First-principles data

With r2SCAN+rVV10, we obtain for the reaction SiH3Me → SiH2Me* + H* (opening one of the surface's Si-Ge bonds; SiH3Me = methylsilane) on 2×1 reconstruction of the Si0.5Ge0.5 (100) surface terminated with one hydrogen per dimerized atom (1.22 nm² periodic slab model) (remark: one random arrangement of the alloy) a newly formed Si-Ge bond length in the product of 2.39 Å and a newly formed H-Si bond length in the product of 1.49 Å.